crystal; symmetry; case; functional; remark; surface energy [J/m²]
Zn3S2Te (100); Imm2; 9.9 Å thick layer; MS1; doubtful: it includes the strain energy of another functional's geometry; 0.32